According to GGA-PBEsol, a nanosheet of MoSe2 (in-plane uniaxial ε = -2.4%, ⊥ shortest lattice translation) has an ionization energy of 5.32 eV.

According to rSCAN, a sheet of GeBi2S2Te2 (remark: doubtful) has an ionization energy of 5.39 eV.

At the GGA-PBE level, a nanosheet of ordered In0.5Ga0.5Se (in-plane uniaxial ε = +0.8%, ⊥ shortest lattice translation) (remark: doubtful) shows an ionization energy of 5.83 eV.

According to optB88-vdW, a nanosheet of InSbSeTe2 (remark: doubtful) has an ionization energy of 5.58 eV.

According to DFT-LDA, a nanosheet of GeSe (uniaxial strain εxx = +3%, x ∥ shortest lattice vector) has an ionization energy of 4.47 eV.

At the GGA-PBE level, a sheet of WSeTe shows an ionization energy of 4.75 eV.

At the r²SCAN level, a sheet of ScTeCl (on the lattice of GaTeCl) shows an ionization energy of 7.47 eV.

According to HSEsol, a nanosheet of CuAlTe2 (in-plane uniaxial ε = +3%, ⊥ shortest lattice translation) has an ionization energy of 5.11 eV.

At the GGA-PBEsol level, a sheet of YInTe2Cl2 (remark: doubtful) shows an ionization energy of 5.79 eV.

At the DFT-LDA level, a nanosheet of MoSeTe (remark: doubtful) shows an ionization energy of 5.77 eV.

According to rev-vdW-DF2, a nanosheet of ordered Sn0.5Ge0.5Se (uniaxial strain εxx = -1%, x ∥ shortest lattice vector) (remark: doubtful: the k-points may have missed a band edge, or a crossing of bands) has an ionization energy of 4.93 eV.

According to GGA-PBEsol, a sheet of MgCdCl4 (+2% uniaxial strain in its plane, at right angles to a shortest lattice vector) has an ionization energy of 7.83 eV.

According to GGA-PBEsol, a nanosheet of ordered WSe1.5S0.5 (remark: doubtful) has an ionization energy of 5.13 eV.

According to GGA-PBEsol, a sheet of LaLuGeI2 (+2.4% biaxial strain in its plane) (remark: doubtful) has an ionization energy of 4.70 eV.

According to GGA-PBE, a nanosheet of PbCl2 has an ionization energy of 7.34 eV.

At the SCAN level, a nanosheet of Mn2AsPS6 (under an in-plane biaxial strain of +1.5%) (remark: doubtful) shows an ionization energy of 5.80 eV.

According to r²SCAN, a nanosheet of BiSbCl6 has an ionization energy of 7.33 eV.

At the WC level, a sheet of Ga4Se3S (remark: doubtful) shows an ionization energy of 5.81 eV.

At the HSE06@PBE level, a nanosheet of MoSSe (under an in-plane biaxial strain of -3%) shows an ionization energy of 5.58 eV.

At the DFT-LDA level, a nanosheet of NbSeI2 shows an ionization energy of 5.38 eV.

According to r2SCAN+rVV10, a nanosheet of ordered TiS0.5Se1.5 (lattice fixed to that of Sn2SSe3) has an ionization energy of 6.34 eV.

According to HSE, a nanosheet of SnS2 has an ionization energy of 6.84 eV.

At the PW91 level, a nanosheet of BiSb3S6 (under an in-plane biaxial strain of +0.8%) shows an ionization energy of 5.81 eV.

According to GGA-PBEsol, a sheet of Ga3SbTe6 (remark: doubtful) has an ionization energy of 4.74 eV.